PBE gives the (11-20) surface of InAlSbAs [P3m1] (15.3 Å film) a surface energy of 0.42 J/m2.

PBE gives the (110) facet of Ti₃Mo₄ [#12] (12.7 Å thick film) a surface energy of 2.57 J/m2.